Calculated properties

DFT-PBE gives rhombohedral Li4GaBSb2 in R-3m (under an applied pressure of 6 GPa) a change in cell volume of -12.21 %.